First-principles data

pristine W(110), reaction Mo(PhEt)2 → C16H19Mo* + H* (by C-H scission; Mo(PhEt)2 = bis(ethylbenzene)molybdenum), at a gas pressure of 10 Pa, in a 1.13 nm² simulation cell by transition-state theory on r2SCAN+rVV10 (remark: this method missed its lab check on sticking probabilities; a lower, reacted state exists; crowded by its periodic images) → log10 of the back-reaction rate constant in s⁻¹ at 250 °C 3.9
bare TiN(100), reaction Mo(NMe2)4 → C8H23MoN4* + H* (by C-H scission, on the surface's metal atoms; Mo(NMe2)4 = tetrakis(dimethylamido)molybdenum) at a full inhibitor layer of aniline (bound by aniline → C6H6N* + ½ H2; 4.5 per nm²), less one molecule per cell,, 1.78 nm² cell, gas at 10 Pa by transition-state theory on optB88-vdW//r2SCAN+rVV10 (remark: not checked against measurements; from a constrained structure, not a true saddle; other bonds change too; with estimated vibrations) → log10 of the back-reaction rate constant in s⁻¹ at 250 °C 7.9